Calculated properties

CaCuTeF (P4/nmm); r2SCAN; electron effective mass m*: 1.10 m0
hexagonal FeS8Ta4 (P63/mmc); r2SCAN; electron occupation of the 3d subshell per iron atom: 6.4; iron 3d band centre (filled states only, Fermi level at zero): -3.05 eV; electron occupation of the 5d subshell per tantalum atom: 3.9; electron occupation of the 3p subshell per sulfur atom: 4.5; sulfur 3p band centre (filled states only, Fermi level at zero): -3.89 eV
K2MnZr3S8 (R3m); r2SCAN+rVV10; electric field gradient V_zz at Mn: 0.76 ×10²¹ V/m²; quadrupole asymmetry parameter for manganese: 0.02; abs(C_Q) for Mn: 6.07 MHz; highest Mn NQR frequency: 1.82 MHz; electric field gradient V_zz at Zr: 2.28 ×10²¹ V/m²; quadrupole asymmetry parameter for zirconium: 0.06
tetragonal Hf4In5Sc (P4/mmm); r2SCAN; DOS at E_F: 0.54 per eV per atom
triclinic Br6CsHRu (P-1); r2SCAN+rVV10; energy above the convex hull: 51 meV atom⁻¹; cohesive energy: 2.79 eV atom⁻¹; theoretical density: 4.42 g/cm3
CaCdCoF6 (P-31c); HSE06; largest sphere-integrated Co moment magnitude: 2.66 μB
monoclinic C20H14OS (P21/m); r2SCAN+rVV10; electron occupation of the 3p subshell per sulfur atom: 3.8; centre of gravity of the occupied S 3p states with respect to the top of the valence band: -4.26 eV
monoclinic HoLaPdTe3 (P21/m); r2SCAN+rVV10; average net Bader charge per La atom: 1.67 e; average net Bader charge per Ho atom: 1.73 e; average net Bader charge per Pd atom: -0.41 e; average net Bader charge per Te atom: -1.00 e
CaTiSeO6 (P-31c); r2SCAN; abs(C_Q) for O: 8.07 MHz; highest O NQR frequency: 2.40 MHz
orthorhombic AgInLa2S5 (Cmc21); r2SCAN; electron effective mass along the a axis: 0.40 m0; electron effective mass along c: 0.48 m0; effective mass of electrons along the crystallographic b axis: 0.98 m0
PdZrF6 (P-31c); r2SCAN; electron effective mass along c: 32 m0
monoclinic CsN3O4S2 (P21/c); r2SCAN + SOC; spin splitting of the valence band: 0.00 meV; valence-band linear Rashba/Dresselhaus spin-splitting coefficient: 0.00 eV Å; CB spin splitting: 0.00 meV; CB spin-splitting coefficient α: 0.00 eV Å
CoRhSn4 (C2/c); r2SCAN; net spin moment: 0.00 μB/atom
rhombohedral CuPd2Rh (R3m); r2SCAN; net spin moment: 0.39 μB/atom
monoclinic F4HK5 (C2/m); r2SCAN; electric field gradient V_zz at H: -0.013 ×10²¹ V/m²; quadrupole asymmetry parameter for hydrogen: 0.39; abs(C_Q) for H: 0.0009 MHz; highest H NQR frequency: 0.0008 MHz
Rb2CaEuBi2 (P-4m2); r2SCAN+U; T_MF: 33 K